Computed values

Calculations on Sn2BO3Br (space group No. 150) (lattice fixed to that of Pb2BO3Br) with AM05 yield a bulk modulus of 23 GPa.
With SG4, we obtain for Zn7Al (space group No. 225) a bulk modulus of 87 GPa.
Calculations on TiIn3C3 (space group No. 194) (lattice fixed to that of ScIn3C3) with PET-OMat-S (machine-learned potential) yield a bulk modulus of 88 GPa.
With DFT-PBEsol, we obtain for Cu2ZnSi2 (space group No. 12) a bulk modulus of 115 GPa.
With DFT (LDA), we obtain for NbMnAl (space group No. 194) a bulk modulus of 170 GPa.
With PET-OMat-S (machine-learned potential), we obtain for NiCu4Ag2In2 (space group No. 12) a bulk modulus of 106 GPa.
With DFT-PBEsol, we obtain for Ba2SnTe3 (space group P-3m1) a bulk modulus of 36 GPa.
Calculations on Ca7Bi3O2 (space group No. 139) with hybrid DFT (HSE06) yield a bulk modulus of 43 GPa.
With SevenNet-l3i5 (machine-learned potential), we obtain for TaSiSe2 (space group P63/mmc) a bulk modulus of 57 GPa.
Calculations on WIr2Co (space group No. 38) with DFT (r2SCAN) yield a bulk modulus of 325 GPa.
With SevenNet-0 (machine-learned potential), we obtain for Ga3Al2N2As3 (space group Cm) a bulk modulus of 70 GPa.
Calculations on Hf6AlGa2N3 (space group C2/m) with DFT-PBEsol yield a bulk modulus of 163 GPa.
Calculations on Ba2Mo2CO5 (space group No. 123) with MACE-MPA-0 (machine-learned potential) yield a bulk modulus of 132 GPa.
With MACE-MPA-0 (machine-learned potential), we obtain for RuAg7 (space group No. 139) a bulk modulus of 99 GPa.
With hybrid DFT (HSE06), we obtain for Ba3Ga2Ge2 (space group Immm) (on the lattice of Ba3Al2Ge2) a bulk modulus of 32 GPa.
With PET-MAD-S 1.6 (machine-learned potential), we obtain for RbKPb2As2 (space group No. 156) a bulk modulus of 24 GPa.